a (010)-oriented ordered Hf0.5Ti0.5O2 surface (P2_12_12) (7.6 Å film) was studied in PBEsol, where its mean nearest-neighbour distance equals 1.907 Å, its separation of the film's two opposite outermost atomic planes equals 6.651 Å and its min. internuclear distance equals 1.802 Å.
Within PBEsol, the (001) surface of CaMgSi (Pnma) (16.5 Å film) is found to have a mean nearest-neighbour distance of 2.787 Å, a separation of the film's two opposite outermost atomic planes of 15.22 Å and a min. internuclear distance of 2.651 Å.
a (110)-oriented NaCl-type BaS surface (11.4 Å film) was studied in PBE, where its mean nearest-neighbour distance equals 3.113 Å, its separation of the film's two opposite outermost atomic planes equals 8.893 Å and its min. internuclear distance equals 3.076 Å.
a (110)-oriented RuCoSi2 surface (P4/mmm) (8.1 Å film) was studied in PBEsol, where its mean nearest-neighbour distance equals 2.356 Å, its separation of the film's two opposite outermost atomic planes equals 6.177 Å and its min. internuclear distance equals 2.251 Å.
a (110)-oriented HfTaC2 surface (P4/mmm) (9.0 Å film) was studied in PBEsol, where its mean nearest-neighbour distance equals 2.185 Å, its separation of the film's two opposite outermost atomic planes equals 6.849 Å and its min. internuclear distance equals 2.061 Å.
The (001) surface of Cr2TiS4 (C2/m) (5.3 Å film) was studied in PBEsol, where its mean nearest-neighbour distance equals 2.313 Å, its separation of the film's two opposite outermost atomic planes equals 2.968 Å and its min. internuclear distance equals 2.230 Å.
a (10-11)-oriented ZrCo6Ge6 surface (P6/mmm) (11.5 Å film) was studied in PBE, where its mean nearest-neighbour distance equals 2.423 Å, its separation of the film's two opposite outermost atomic planes equals 10.37 Å and its min. internuclear distance equals 2.311 Å.
Within PBEsol, a (101)-oriented Ni2B surface (I4/mcm) (6.4 Å film) is found to have a mean nearest-neighbour distance of 2.019 Å, a separation of the film's two opposite outermost atomic planes of 5.166 Å and a min. internuclear distance of 1.973 Å.
a (010)-oriented PtPdSi2 surface (P2_1/m) (7.2 Å film) was studied in PBE, where its mean nearest-neighbour distance equals 2.404 Å, its separation of the film's two opposite outermost atomic planes equals 5.312 Å and its min. internuclear distance equals 2.362 Å.
a (101)-oriented tetragonal InTe surface (I4/mcm) (5.5 Å film) was studied in PBE, where its mean nearest-neighbour distance equals 2.946 Å, its separation of the film's two opposite outermost atomic planes equals 3.109 Å and its min. internuclear distance equals 2.844 Å.
The (001) surface of MgNb2O5 (Cmcm) (14.7 Å film) was studied in PBEsol, where its mean nearest-neighbour distance equals 1.935 Å, its separation of the film's two opposite outermost atomic planes equals 13.28 Å and its min. internuclear distance equals 1.788 Å.
Within r2SCAN, a (010)-oriented Lu2Se3 surface (Immm) (5.5 Å film) is found to have a mean nearest-neighbour distance of 2.701 Å, a separation of the film's two opposite outermost atomic planes of 3.119 Å and a min. internuclear distance of 2.667 Å.